Calculated properties

At the r2SCAN level, Zn at the Σ13(431)[-111] symmetric tilt GB in bcc Mo (substituting for Mo, 3.95 solute atoms per nm²) shows a smallest distance between an zinc atom and any molybdenum atom of 2.48 Å, a nearest-neighbour Zn–Zn spacing (minimum) of 2.73 Å, a Q_Bader of solute Zn of -0.38 e and an expansion normal to the boundary relative to the clean boundary of -0.10 Å.